Simulation summary

crystal, symmetry, functional, cell volume per atom [Å³/atom]
NbMo2, Fmmm, DFT-PBEsol, 15.9
ordered Cd0.5Mg0.375Zn0.125Te, I-4m2, PET-OMAD-S+D3(BJ) (machine-learned potential), 31.8